First-principles data

HfMoN2O2 (110) (space group No. 12), film thickness 11.2 Å
functional: HSE06@PBE
E_vac − E_VBM: 6.68 eV